{"formula": "non-crystalline InGaZnO4 formed by cooling at 3 kelvin per picosecond", "case": "Zn atom (bonded to 4 O at 1.97 to 2.05 Å), defect-free, melt-quenched sample 3", "xc": "LAK on r2SCAN geometries", "remark": "such values missed their lab check; a learned potential made the glass", "zinc-67 quadrupolar coupling C_Q [MHz]": -17.5}
{"formula": "amorphous indium-zinc oxide (1:5 In:Zn)", "case": "Zn atom (bonded to 4 O at 1.92 to 2.12 Å) (the lower in coupling of 2 such), defect-free, melt-quenched sample 1", "xc": "HSE06 on r2SCAN geometries", "remark": "such values missed their lab check; a learned potential made the glass; the sign means little, as η is near 1", "zinc-67 quadrupolar coupling C_Q [MHz]": -19.6}